Calculated properties

- α-cristobalite SiO2(101) surface with a single-silanol density of 4.9 nm⁻², reaction O-H* + MoOCl4 → O-MoCl4(OH)* (addition across a double bond), 1.63 nm² surface cell: transition-state theory on r2SCAN+rVV10 (remark: not checked against measurements; a higher saddle may lie on the way) log10 of the gas-surface reaction rate in s⁻¹ per free site at a reactant gas pressure of 1 Torr and 100 °C -2.9, log10 of the gas-surface reaction rate in s⁻¹ per free site at a reactant gas pressure of 1 Torr and 200 °C -2.3, log10 of the gas-surface reaction rate in s⁻¹ per free site at a reactant gas pressure of 1 Torr and 300 °C -1.9, log10 of the gas-surface reaction rate in s⁻¹ per free site at a reactant gas pressure of 1 Torr and 400 °C -1.6, log10 of the rate coefficient in s⁻¹ for crossing the barrier out of the adsorbed state at 100 °C -2.0, log10 of the rate coefficient in s⁻¹ for crossing the barrier out of the adsorbed state at 200 °C 1.1
- otherwise H-saturated Si(110), reaction Si2H6(g) → SiH3* + SiH3* (dissociative adsorption) at two bonded surface atoms (bare Si and bare Si), 1.25 nm² surface cell: transition-state theory on HSE06-D3(BJ)//r2SCAN+rVV10 with a CCSD(T) cluster correction (remark: r2SCAN+rVV10 missed its lab check on barriers) log10 of the gas-surface reaction rate in s⁻¹ per free site at a reactant gas pressure of 1 Torr and 400 °C 0.6, log10 of the gas-surface reaction rate in s⁻¹ per free site at a reactant gas pressure of 1 Torr and 600 °C 0.9, log10 of the gas-surface reaction rate in s⁻¹ per free site at a reactant gas pressure of 1 Torr and 800 °C 1.2, log10 of the gas-surface reaction rate in s⁻¹ per free site at a reactant gas pressure of 1 Torr and 1000 °C 1.4, log10 of the rate coefficient in s⁻¹ for crossing the barrier out of the adsorbed state at 400 °C 8.5, log10 of the rate coefficient in s⁻¹ for crossing the barrier out of the adsorbed state at 600 °C 9.4